[hybrid DFT (HSE06)] MgO (Pm-3n, No. 223): computed smallest valence-to-conduction band gap at the same k-point = 4.431 eV [observed: MgO (Fm-3m): band gap = 7.7 eV (approximate)]
[SevenNet-l3i5 (machine-learned potential)] MnP-type CoAs, -1.5% isotropic strain within the (001) plane: strain energy = 3.424 meV/atom, average in-plane normal stress (+ tensile, − compressive) = -2.709 GPa